{"formula": "tetragonal AgInGeS4", "sg": "I-4, #82", "xc": "r²SCAN+rVV10", "remark": "with a line 93% as strong at 305 cm⁻¹", "frequency of the strongest infrared line [cm⁻¹]": 373}
{"formula": "tetragonal TiZnAl2", "sg": "P4/mmm, #123", "xc": "r2SCAN meta-GGA", "calculated band gap [eV]": 0.0}
{"formula": "cubic Sc3HgN", "sg": "Pm-3m, #221", "xc": "r2SCAN meta-GGA", "shear modulus [GPa]": 95, "Young's modulus [GPa]": 225}
{"formula": "Ba2Zn6Ge3", "sg": "P-62m", "xc": "r²SCAN with the coupling to phonons", "Sommerfeld coefficient γ in r2SCAN, with any correction for spin-orbit coupling [mJ/(mol K²)]": 9.41}
{"formula": "orthorhombic LaSc2S4", "sg": "Cmcm, #63", "xc": "r2SCAN meta-GGA", "width of the clear window above the lowest plasmon [eV]": 0.00, "width of the hyperbolic range of photon energy [eV]": 0.23, "chroma C*": 11, "lightness L*": 48, "redness a*": -3, "yellowness b*": -11}
{"formula": "triclinic Sr12Fe8O27", "sg": "P-1, #2", "xc": "r²SCAN+U", "volume [Å³ per atom]": 13}
{"formula": "orthorhombic LiCo3Ga4", "sg": "Pmmm, #47", "xc": "r2SCAN meta-GGA", "magnetic moment [μB per atom]": 0.0}
{"formula": "monoclinic ZnBe2Te3", "sg": "Cc, #9", "xc": "r²SCANh", "formation energy [eV per atom]": -0.5}
{"formula": "hexagonal SrPtAs(11-24) surface", "sg": "P63/mmc, #194", "xc": "r²SCAN+rVV10", "work function [eV]": 3.6}
{"formula": "orthorhombic BiCu3S4", "sg": "Pmn21, #31", "xc": "r2SCAN meta-GGA", "density [g/cm³]": 5.44, "energy above competing phases [meV/atom]": 39, "cohesive energy [eV/atom]": 3.51, "states at Fermi level [per eV per atom]": 0.78}
{"formula": "tetragonal Ag3CuIn4Te8", "sg": "P-4, #81", "xc": "r²SCAN+rVV10", "lattice thermal conductivity along a at 300 K by the Boltzmann equation in r2SCAN [W/(m K)]": 1.75, "lattice thermal conductivity along b at 300 K by the Boltzmann equation in r2SCAN [W/(m K)]": 1.75, "lattice thermal conductivity along c at 300 K by the Boltzmann equation in r2SCAN [W/(m K)]": 1.49, "free path beyond which half of the heat is carried at 300 K by the Boltzmann equation in r2SCAN [nm]": 86.1, "mean lattice thermal conductivity with one isotope of each element at 300 K by the Boltzmann equation in r2SCAN [W/(m K)]": 1.67, "share of the heat-carrying phonons' scattering that is by four-phonon collisions at 300 K by the Boltzmann equation in r2SCAN [%]": 25.8}
{"formula": "monoclinic CaBiTaO5(011) surface", "sg": "P21/c, #14", "xc": "r2SCAN meta-GGA", "surface energy [J/m²]": 0.8}
{"formula": "orthorhombic Y3GaO6", "sg": "Cmc21, #36", "xc": "r²SCAN+rVV10, at 0 K, by one route", "spontaneous polarisation [μC/cm²]": 32.8}
{"formula": "orthorhombic Ba2WO5", "sg": "Pnma, #62", "xc": "HSE06, of the electrons alone, at long wavelengths", "birefringence": 0.078, "refractive index": 1.985}
{"formula": "hexagonal gold cyanide", "sg": "P6mm, #183", "xc": "rev-vdW-DF2", "volume [Å³ per atom]": 17}
{"formula": "Cu2SiTe3", "sg": "Cc", "xc": "r2SCAN meta-GGA", "lattice thermal conductivity along c at 300 K by the Boltzmann equation in r2SCAN [W/(m K)]": 6.30}
{"formula": "orthorhombic LaAuO3", "sg": "Pbcm, #57", "xc": "an optimally tuned hybrid (PBE-based, with a spin-orbit correction)", "calculated excess of the least direct gap over the band gap, by the optimally tuned hybrid [eV]": 0.00}
{"formula": "orthorhombic Sc3Cu4Si4", "sg": "Immm, #71", "case": "gap: HSE06, wavelength: 365, period: 100, width: 30, height: 150", "xc": "Meep, on PBEsol", "wire-grid extinction ratio at 365 nm [dB]": 30.9, "wire-grid transmittance at 365 nm [%]": 65}
{"formula": "tetragonal TbScTe", "sg": "P4/nmm, #129", "xc": "GGA-PBEsol", "remark": "4f moments left out; the magnetic order is undecided", "magnetic moment [μB per atom]": 0.0}
{"formula": "CoSb2-type iridium pernitride", "xc": "r2SCAN meta-GGA", "density [g/cm³]": 13.31, "energy above competing phases [meV/atom]": 323, "cohesive energy [eV/atom]": 5.26}
{"formula": "tetragonal Sr2MnSbO6", "sg": "I4/m, #87", "xc": "r2SCAN meta-GGA", "bulk modulus [GPa]": 151}
{"formula": "monoclinic Cs3TmS3", "sg": "C2/m, #12", "xc": "a model fitted to full electron-phonon transport (PBEsol, on bands fitted to HSE06's)", "best power factor with holes, as a mean over directions, by a model fitted to full matrix elements [μW/(cm K²)]": 1.0}
{"formula": "Sr2Pd4As3", "sg": "I-4m2", "case": "(001) surface", "xc": "r2SCAN meta-GGA", "surface energy [J/m²]": 0.9}
{"formula": "monoclinic Na3GaS3(110) surface", "sg": "P21/c, #14", "xc": "r2SCAN meta-GGA", "surface energy [J/m²]": 0.3}